DFT results

Formula; Case; Method; Remark; Partial charge of the attacked silicon from Bader analysis [e]; Atoms-in-molecules (AIM) net charge of the leaving silicon [e]
a-Si:H supercell of composition H12Si108 (hydrogen atomic fraction 10%); reaction Si-Si + NH3 → Si-NH2 + H-Si of one molecule with one Si-Si bond, at one 2.33 Å bond picked as typical, with the attacked Si bonded to 4 Si, and the leaving Si to 4 Si at angles of 98°, 99° and 102° to the bond, before the molecule comes; r2SCAN+rVV10; a learned potential made the glass; -0.01; 0.17